When In(101) bonded to matlockite-structured LaOCl(001) is calculated with r2SCAN+rVV10, the interfacial separation is 3.23 angstrom.
We ran r2SCAN+SOC on CoZn₃ [I4/mmm, No. 139] and found that its magnetic anisotropy constant K is 0.11 MJ/m³ and its MAE is 0.035 meV per magnetic atom.
When C₁₄H₁₄F₆N₂O₆S₂ [P1̄, No. 2] is calculated with r2SCAN+rVV10 shifted to the HSE06 gap, the threshold energy for direct absorption of 10 per micrometer is 4.63 eV.
When Pnma LaLuO3(100) on I4mm Pb2ZrTiO6(100) [perovskite (110)] is calculated with r2SCAN+rVV10, the interfacial work of separation is 2.55 J/m2 and the interface dipole potential is 0.43 eV.
We ran r2SCAN+rVV10 on Rb2HgNbBr6 [R-3m] and found that its spin splitting between the valence band edges is 1.02 eV and its CBM offset between the two spin channels is 0.44 eV.
When LaMgPt [P6̄2m, No. 189] is calculated with r2SCAN meta-GGA, the hyperbolic bandwidth is 0.00 eV.
We ran r2SCAN meta-GGA on Ga₂Ir [Pnma, No. 62] and found that its Ir-site V_zz is -17.1 ×10²¹ V/m², its asymmetry parameter η of the Ir EFG tensor is 0.09, its magnitude of e²qQ/h at the Ir site is 337 MHz and its highest pure quadrupole resonance frequency of iridium is 169 MHz.
We ran HSE06 hybrid DFT on the C 1s core level of CSi₇ [P4̄3m, No. 215] and found that its core-electron binding energy (CEBE) measured from the Fermi level is 283.14 eV.
We ran r2SCAN+rVV10 on Ba₃Bi₃Pt [C2/m, No. 12] and found that its Pt-site V_zz is 8.40 ×10²¹ V/m² and its asymmetry parameter η of the Pt EFG tensor is 0.97.
When amorphous Fe60P24B10Ta6 is calculated with r2SCAN meta-GGA (remark: a learned potential made the glass; the density missed its lab check), the modulus of elasticity in tension is 137.845 GPa, the mean coordination by solid-angle shells is 11.180 and the mean bond length by solid-angle shells is 2.501 Å.
We ran r2SCAN meta-GGA on the La/CdZnTe₂(001) metal-semiconductor junction and found that its specific interface energy γ_i is -2.92 J/m2.
We ran r2SCAN with HSE06 band edges on the Ni_Nb defect in tin niobate [C2/c, No. 15] (optimal growth conditions for forming the defect) and found that its midgap formation energy is 1.99 eV.
We ran r2SCAN meta-GGA on Au₂BaGa₅ [Immm, No. 71] and found that its Au-site V_zz is 7.86 ×10²¹ V/m² and its asymmetry parameter η of the Au EFG tensor is 0.19.
We ran r2SCAN+rVV10 on the 197Au Mössbauer spectrum of SrCaAu2Sb2 [P-3m1] and found that its gold quadrupole splitting Δ is 4.02 mm/s, its Au-site V_zz is 37.9 ×10²¹ V/m² and its asymmetry parameter η of the Au EFG tensor is 0.00.
When vanadium on the gallium site in IGZO [R3m, No. 160] is calculated with DD-RSH-CAM, the ΔE_b (classical, nonradiative hole capture, q = 0) is 0.41 eV and the peak emission energy E_em for hole capture at charge 0 (if radiative) is 1.49 eV.
We ran GW (G₀W₀@r2SCAN) on tetragonal scheelite bismuth vanadium tetraoxide and found that its calculated energy band gap is 3.30 eV.
We ran r2SCAN meta-GGA on NO₂Sc₈ [P3̄m1, No. 164] and found that its O-site V_zz is 0.52 ×10²¹ V/m², its asymmetry parameter η of the O EFG tensor is 0.00, its magnitude of e²qQ/h at the O site is 0.321 MHz and its highest pure quadrupole resonance frequency of oxygen is 0.096 MHz.
When MgNi4Al3 [R-3m] is calculated with r2SCAN meta-GGA, the hyperbolic bandwidth is 0.00 eV.
We ran r2SCAN meta-GGA on La₇Ni₂S₂ [Imm2, No. 44] and found that its magnetization M is 0.00 Bohr magnetons per atom.
When the 197Au Mössbauer spectrum of Sc4Cu3Au2 [C2/m] is calculated with r2SCAN meta-GGA, the gold quadrupole splitting Δ is 1.00 mm/s, the Au-site V_zz is 9.27 ×10²¹ V/m² and the asymmetry parameter η of the Au EFG tensor is 0.33.
When Ba₂LaMnTe₅ [Cmc2₁, No. 36] is calculated with r2SCAN+rVV10 shifted to the HSE06 gap, the absorption coefficient at 589 nm from direct transitions is 10 per μm.
When the Gd_Cd defect in CdIn₄P₄Se [R3m, No. 160] (optimal growth conditions for forming the defect) is calculated with r2SCAN+rVV10 with HSE06 band edges, the midgap formation energy is 1.16 eV.
When PtGe [C2/m] is calculated with r2SCAN meta-GGA, the Pt-site V_zz is 22.0 ×10²¹ V/m² and the asymmetry parameter η of the Pt EFG tensor is 0.10.
We ran r2SCAN meta-GGA on the 193Ir Mössbauer effect in Ir₄MgTh [F4̄3m, No. 216] and found that its iridium quadrupole splitting Δ is -3.47 mm/s, its Ir-site V_zz is -22.5 ×10²¹ V/m² and its asymmetry parameter η of the Ir EFG tensor is 0.00.